Within r²SCAN+rVV10, the reaction O-H* + MoCl5 → O-MoCl4* + HCl at a full inhibitor layer of benzotriazole (bound by benzotriazole + OH* → C6H4N3* + H2O; 2.1 per nm²), less one molecule per cell, on amorphous SiO2 surface bearing 4.1 OH groups per nm² (simulation cell cross-section 1.45 nm²) (remark: one patch of a glass that a learned potential made; the reference layer relaxed to a lower form; the slab has a lower form) is found to have a reacting H-Cl distance at the transition state of 1.47 Å, a reacting Mo-O distance at the transition state of 2.04 Å, a reacting O-H distance at the transition state (shortest of 3) of 1.03 Å, a reacting O-H distance at the transition state (longest of 3) of 1.45 Å and a reacting Mo-Cl distance at the transition state of 2.65 Å.